Simulation summary

NbN (Fm-3m), in shear on (111) along [-1-12], other stresses relaxed
functional: RPBE
remark: the same calculation in r2SCAN missed its lab check; in r2SCAN the structure is unstable, or nearly so, even before it's strained; earlier instabilities weren't tested
ideal shear strength (first peak of the true stress): 21.4 GPa